Task: estimate the DFT-PBE result for a TiMoN2(10-10) slab (space group P-3m1) (film thickness 4.9 Å).
Answer: density of states within about 0.2 eV of the Fermi energy 0.512 states/eV per atom

Task: estimate the DFT-HSE06 result for a (010) slab of KO3Cl (ca. 11 Å thick, outermost oxygen exchanged for sulfur).
Answer: calculated electronic band gap 4.7 eV

Task: estimate the DFT-PBE result for the (11-20) surface of RhAl3 (space group P-6m2) (8.7 Å film) (remark: doubtful: it includes the strain energy of another functional's geometry).
Answer: surface energy γ 1.4 J m-2

Q: What does PW91 give for an In2SbBi(11-20) slab (space group R3m) (film thickness 4.8 Å) (remark: doubtful: it includes the strain energy of another functional's geometry)?
A: The surface energy γ is 0.3 J m-2.

Task: estimate the PET-OMat-S (machine-learned potential) result for Si substituting for Sb in NaSnSb (space group P63mc) (1 in 8).
Answer: ΔE_sub 1.0 eV

Task: estimate the DFT-PBE result for a marcasite CrSb2(010) slab (film thickness 3.4 Å) (remark: not the ground state).
Answer: density of states within about 0.2 eV of the Fermi energy 1.026 states/eV per atom, spin polarisation near the Fermi level 7.00 % and maximum local spin moment 3.700 μB

In the lab, LaI3 (Cmcm) shows a formation enthalpy of -664 kJ/mol (298 K).
Task: estimate the PBE+D3(BJ) result for LaI3 (space group R-3).
Answer: ΔHf -1.8 eV atom⁻¹

Task: estimate the HSE06@PBE result for a (110) slab of ordered Mg0.5Zn0.5O (~8 Å slab cut parallel to {100} of the cubic parent structure, with Sn occupying the outermost Zn sites).
Answer: electron affinity χ 2.6 eV